DFT results

formula  symmetry  case  method  remark  E_form [eV atom⁻¹]
CaCdAsH  P4/mmm  (1+1) SL  GGA-PBEsol  -  -0.31
ZnAl₂S₄  -  two-dimensional crystal  LDA  doubtful: it includes the strain energy of another functional's geometry  -0.98
Sc₂InN₃  Immm  -  LDA  doubtful: it includes the strain energy of another functional's geometry  -1.55
YNbO₄  P2/c  -  GGA-PBEsol  -  -3.30